Calculated properties

compound & symmetry & system & functional & result \\
\hline
RuCo3GeSi3 & R3, No. 146 & (0001) plane strained biaxially by +0.75% & PBEsol & magnetic moment per atom 0.11 μ_B/atom \\
In4N3As & Amm2, No. 38 & (010) plane strained biaxially by +2% & LAK & mean density of states in a window of roughly ±0.2 eV centred on EF 0.094 states/eV per atom \\